Simulation summary

Be3HgZn3Se7 (R3m) by HSE06 => calculated Eg (direct) 1.823 eV
C8H6N2S6 (P21/c) by optB88-vdW => calculated Eg (direct) 0.724 eV
KNa2YCl6 (R3), +3% biaxial strain in the (0001) plane, other dimensions held by MVS => calculated Eg (direct) 6.301 eV
Ga5AsSb4 (I-4, tetragonal) by HSE06 => calculated Eg (direct) 0.862 eV; vs measured: GaAs0.2Sb0.8 (alloy, F-43m): band gap = 0.68 eV (polycrystal, 300 K, optical)
Lu2Nb2SiO9 (C2/m, monoclinic) by PBEsol (remark: doubtful: the gap is so narrow that the bands may be crossed or inverted) => calculated Eg (direct) 0.353 eV
C2H2N2S2 (Pbca, orthorhombic), under an applied pressure of 3 GPa by GW (G0W0@r²SCAN) (remark: doubtful: the cells may differ in a second way, such as a distortion that only some of them made, so their differences needn't come from the stated change) => calculated Eg (direct) 4.648 eV
Ag6Si2O7 (P2/c, monoclinic) by HSE06 => calculated Eg (direct) 1.705 eV
Ba2PbAsBi (Cmc21) by r2SCAN => calculated Eg (direct) 0.219 eV